With r²SCAN+U, we obtain for Mn3FeCr8O16 in Cm a bulk modulus of 189 GPa.
With DFT (r2SCAN), we obtain for Eu5(PO4)3Cl in No. 176 a bulk modulus of 78 GPa.
With DFT (r2SCAN), we obtain for intermetallic ScPd2ZnGa2 in No. 164 a bulk modulus of 112 GPa.
With DFT (r2SCAN), we obtain for MgAl6O10 in Cm a bulk modulus of 207 GPa.
With r²SCAN+U, we obtain for LiCaUF8 in I-4 a bulk modulus of 48 GPa.
With DFT (r2SCAN), we obtain for intermetallic SrCaAuAl in No. 38 a bulk modulus of 34 GPa.
With DFT (r2SCAN), we obtain for intermetallic Nb4VRh5 in No. 123 a bulk modulus of 237 GPa.
With DFT (r2SCAN), we obtain for ScMg2Rh4In in P4/mmm a bulk modulus of 147 GPa.
With DFT (r2SCAN), we obtain for intermetallic La2AgAu2 in No. 127 a bulk modulus of 71 GPa.
With DFT (r2SCAN), we obtain for intermetallic CaNiRh in No. 74 a bulk modulus of 114 GPa.
Calculations on Sr3Ta6Si4O26 in No. 189 with DFT (r2SCAN) yield a bulk modulus of 95 GPa.
With DFT (r2SCAN), we obtain for Zr2NiSiP in No. 194 a bulk modulus of 154 GPa.